amorphous phase of In-Ga-Zn-O with 10:1:1 cation stoichiometry, In atom (bonded to 5 O; to 6 O without the defect; 2.45 Å from the defect) at an O vacancy (charge +2; the missing O was bonded to 3 In and 1 Zn; nearest metals In at 2.5 Å, In at 2.5 Å, In at 2.6 Å, Zn at 2.7 Å and In at 3.3 Å) / r²SCAN (remark: not checked against measurements; a learned potential made the glass; without the cell's charged background, about 0.2 eV higher per unit of positive charge; with the core hole its sign may differ) / In 1s binding energy shift in the initial-state approximation, relative to the In mean in the pristine film: -0.02 eV / initial-state ΔBE(In 1s) vs. the same atom without the defect: 0.20 eV
amorphous InGaZnO4 of low density (4.75 g/cm³), In atom (bonded to 5 O; 3.60 Å from the defect) at interstitial H (charge +1; as a hydroxyl; nearest metals In at 2.7 Å, In at 2.8 Å, Zn at 2.9 Å, In at 3.2 Å and In at 3.6 Å) / r²SCAN (remark: not checked against measurements; a learned potential made the glass; includes a lasting rearrangement of the glass; without the cell's charged background, about 0.2 eV higher per unit of positive charge; with the core hole its sign may differ) / In 1s binding energy shift in the initial-state approximation, relative to the In mean in the pristine film: 0.07 eV / initial-state ΔBE(In 1s) vs. the same atom without the defect: 0.14 eV
amorphous phase of In-Ga-Zn-O with 5:1:3 cation stoichiometry, In atom (neighbours O at 2.15, 2.21, 2.22, 2.34 and 2.48 Å; H at 1.86 Å; nearest metal Zn at 3.12 Å; 1.86 Å from the defect) at an O vacancy holding one H (charge +1; as H on metal; the missing O was bonded to 3 In and 1 Zn; nearest metals In at 2.0 Å, In at 2.2 Å, Zn at 2.2 Å, In at 2.7 Å and In at 3.5 Å) / r²SCAN (remark: not checked against measurements; a learned potential made the glass; without the cell's charged background, about 0.2 eV higher per unit of positive charge; with the core hole its sign may differ) / In 1s binding energy shift in the initial-state approximation, relative to the In mean in the pristine film: 0.62 eV / initial-state ΔBE(In 1s) vs. the same atom without the defect: 0.28 eV
a-InZnO (In:Zn = 2:1), In atom (bonded to 5 O; 3.77 Å from the defect) at interstitial H (charge +1; as a hydroxyl; nearest metals Zn at 2.4 Å, In at 2.7 Å, In at 2.7 Å, Zn at 2.8 Å and In at 2.9 Å) / r²SCAN (remark: not checked against measurements; a learned potential made the glass; includes a lasting rearrangement of the glass; without the cell's charged background, about 0.2 eV higher per unit of positive charge; with the core hole its sign may differ) / In 1s binding energy shift in the initial-state approximation, relative to the In mean in the pristine film: 0.47 eV / initial-state ΔBE(In 1s) vs. the same atom without the defect: -0.02 eV
a-InZnO (In:Zn = 5:1), In atom (bonded to 5 O; 3.04 Å from the defect) at interstitial H (charge -1; as a hydroxyl; nearest metals In at 2.5 Å, In at 2.6 Å, In at 2.6 Å, In at 2.7 Å and In at 3.0 Å) / r²SCAN (remark: not checked against measurements; a learned potential made the glass; it may ionize in a larger cell; metals trap two of the electrons, and in HSE06 such forms are almost never as stable as charge +1; includes a lasting rearrangement of the glass; without the cell's charged background, about 0.2 eV higher per unit of positive charge; with the core hole its sign may differ) / In 1s binding energy shift in the initial-state approximation, relative to the In mean in the pristine film: 0.23 eV / initial-state ΔBE(In 1s) vs. the same atom without the defect: -0.29 eV
amorphous phase of In-Ga-Zn-O with 2:1:1 cation stoichiometry, In atom (bonded to 7 O; to 6 O without the defect; 3.56 Å from the defect) at an O vacancy holding one H (charge -1; as H on metal; the missing O was bonded to 3 In and 1 Ga; nearest metals In at 1.8 Å, In at 2.4 Å, Ga at 2.6 Å, In at 3.5 Å and In at 3.6 Å) / r²SCAN (remark: not checked against measurements; a learned potential made the glass; it may ionize in a larger cell; metals trap two of the electrons, and in HSE06 such forms are almost never as stable as charge +1; includes a lasting rearrangement of the glass; without the cell's charged background, about 0.2 eV higher per unit of positive charge; with the core hole its sign may differ) / In 1s binding energy shift in the initial-state approximation, relative to the In mean in the pristine film: -0.15 eV / initial-state ΔBE(In 1s) vs. the same atom without the defect: -0.25 eV
a-InGaO (In:Ga = 1:1), In atom (bonded to 5 O; to 6 O without the defect; 2.50 Å from the defect) at an O vacancy (charge 0; the missing O was bonded to 3 In and 1 Ga; nearest metals Ga at 1.8 Å, In at 1.8 Å, In at 2.2 Å, In at 2.5 Å and Ga at 3.3 Å) / r²SCAN (remark: not checked against measurements; a learned potential made the glass; with the core hole its sign may differ) / In 1s binding energy shift in the initial-state approximation, relative to the In mean in the pristine film: 0.37 eV / initial-state ΔBE(In 1s) vs. the same atom without the defect: 0.18 eV
amorphous In-Ga-Zn oxide (In:Ga:Zn = 3:1:1), In atom (bonded to 4 O; 3.79 Å from the defect) at interstitial H (charge +1; as a hydroxyl; nearest metals In at 2.6 Å, In at 2.6 Å, In at 3.0 Å, Ga at 3.2 Å and In at 3.8 Å) / r²SCAN (remark: not checked against measurements; a learned potential made the glass; without the cell's charged background, about 0.2 eV higher per unit of positive charge; with the core hole its sign may differ) / In 1s binding energy shift in the initial-state approximation, relative to the In mean in the pristine film: -0.10 eV / initial-state ΔBE(In 1s) vs. the same atom without the defect: 0.03 eV
a-InZnO (In:Zn = 1:1), In atom (bonded to 5 O; 2.76 Å from the defect) at interstitial H (charge -1; as H on metal; nearest metals In at 1.7 Å, In at 1.9 Å, In at 2.7 Å, In at 2.8 Å and In at 3.4 Å) / r²SCAN (remark: not checked against measurements; a learned potential made the glass; usually not the lowest form at this charge; without the cell's charged background, about 0.2 eV higher per unit of positive charge; with the core hole its sign may differ) / In 1s binding energy shift in the initial-state approximation, relative to the In mean in the pristine film: 0.28 eV / initial-state ΔBE(In 1s) vs. the same atom without the defect: -0.21 eV
a-InGaO (In:Ga = 3:1), In atom (bonded to 5 O and 1 H; to 6 O without the defect; 2.01 Å from the defect) at an O vacancy holding one H (charge +1; as H on metal; the missing O was bonded to 1 In and 2 Ga; nearest metals Ga at 1.7 Å, In at 2.2 Å, Ga at 2.4 Å, Ga at 2.7 Å and Ga at 3.5 Å) / r²SCAN (remark: not checked against measurements; a learned potential made the glass; without the cell's charged background, about 0.2 eV higher per unit of positive charge; with the core hole its sign may differ) / In 1s binding energy shift in the initial-state approximation, relative to the In mean in the pristine film: 0.51 eV / initial-state ΔBE(In 1s) vs. the same atom without the defect: 0.31 eV
amorphous phase of In-Ga-Zn-O with 1:1:2 cation stoichiometry, In atom (with a share of the trapped electrons; neighbours O at 2.16, 2.19 and 2.20 Å; nearest metal Zn at 2.75 Å; 3.31 Å from the defect) at interstitial H (charge -1; as a hydroxyl; nearest metals Zn at 2.4 Å, Zn at 2.5 Å, Zn at 2.6 Å, In at 2.8 Å and Zn at 3.1 Å) / r²SCAN (remark: not checked against measurements; a learned potential made the glass; it may ionize in a larger cell; metals trap two of the electrons, and in HSE06 such forms are almost never as stable as charge +1; without the cell's charged background, about 0.2 eV higher per unit of positive charge; with the core hole its sign may differ) / In 1s binding energy shift in the initial-state approximation, relative to the In mean in the pristine film: -0.22 eV / initial-state ΔBE(In 1s) vs. the same atom without the defect: -0.27 eV
amorphous phase of In-Ga-Zn-O with 4:1:1 cation stoichiometry, In atom (with a share of the trapped electrons; neighbours O at 2.07, 2.11 and 2.16 Å; nearest metal In at 2.69 Å; 4.13 Å from the defect) at interstitial H (charge -1; as a hydroxyl; nearest metals In at 2.4 Å, In at 2.4 Å, In at 2.5 Å, In at 2.9 Å and Ga at 3.0 Å) / r²SCAN (remark: not checked against measurements; a learned potential made the glass; metals trap two of the electrons, and in HSE06 such forms are almost never as stable as charge +1; includes a lasting rearrangement of the glass; without the cell's charged background, about 0.2 eV higher per unit of positive charge; with the core hole its sign may differ) / In 1s binding energy shift in the initial-state approximation, relative to the In mean in the pristine film: 0.45 eV / initial-state ΔBE(In 1s) vs. the same atom without the defect: 0.49 eV
amorphous phase of In-Ga-Zn-O with 4:2:3 cation stoichiometry, In atom (bonded to 5 O and 1 H; to 5 O without the defect; 1.95 Å from the defect) at interstitial H (charge -1; as H on metal; nearest metals Zn at 1.7 Å, In at 2.0 Å, Ga at 2.5 Å, Zn at 3.0 Å and In at 3.1 Å) / r²SCAN (remark: not checked against measurements; a learned potential made the glass; usually not the lowest form at this charge; includes a lasting rearrangement of the glass; without the cell's charged background, about 0.2 eV higher per unit of positive charge; with the core hole its sign may differ) / In 1s binding energy shift in the initial-state approximation, relative to the In mean in the pristine film: 0.44 eV / initial-state ΔBE(In 1s) vs. the same atom without the defect: -0.19 eV
amorphous In2O3, In atom (bonded to 5 O; 3.07 Å from the defect) at interstitial H (charge -1; as H on metal; nearest metals In at 1.7 Å, In at 2.0 Å, In at 3.0 Å, In at 3.1 Å and In at 3.1 Å) / r²SCAN (remark: not checked against measurements; a learned potential made the glass; usually not the lowest form at this charge; includes a lasting rearrangement of the glass; without the cell's charged background, about 0.2 eV higher per unit of positive charge; with the core hole its sign may differ) / In 1s binding energy shift in the initial-state approximation, relative to the In mean in the pristine film: 0.04 eV / initial-state ΔBE(In 1s) vs. the same atom without the defect: 0.00 eV
amorphous In-Ga-Zn oxide (In:Ga:Zn = 3:1:2), In atom (neighbours O at 2.04, 2.10, 2.12 and 2.23 Å; H at 1.77 Å; nearest metal Zn at 2.99 Å; 1.77 Å from the defect) at an O vacancy holding one H (charge +1; as H on metal; the missing O was bonded to 4 In; nearest metals In at 2.0 Å, In at 2.3 Å, In at 2.4 Å, In at 2.4 Å and In at 3.4 Å) / r²SCAN (remark: not checked against measurements; a learned potential made the glass; the structure isn't a minimum in HSE06; includes a lasting rearrangement of the glass; without the cell's charged background, about 0.2 eV higher per unit of positive charge; with the core hole its sign may differ) / In 1s binding energy shift in the initial-state approximation, relative to the In mean in the pristine film: 0.20 eV / initial-state ΔBE(In 1s) vs. the same atom without the defect: 0.41 eV
amorphous phase of In-Ga-Zn-O with 5:1:6 cation stoichiometry, In atom (bonded to 5 O and 1 H; to 5 O without the defect; 2.17 Å from the defect) at interstitial H (charge -1; as H on metal; nearest metals In at 2.1 Å, In at 2.2 Å, In at 2.2 Å, In at 2.9 Å and Zn at 2.9 Å) / r²SCAN (remark: not checked against measurements; a learned potential made the glass; usually not the lowest form at this charge; without the cell's charged background, about 0.2 eV higher per unit of positive charge; with the core hole its sign may differ) / In 1s binding energy shift in the initial-state approximation, relative to the In mean in the pristine film: 0.03 eV / initial-state ΔBE(In 1s) vs. the same atom without the defect: 0.14 eV